Calculated properties

formula, space group, case, theory, strain energy [meV per atom], average in-plane stress (tensile positive) [GPa]
YScAlN3, P3m1, -1% biaxial strain in the (0001) plane, SevenNet-l3i5 (machine-learned potential), 2.808, -3.941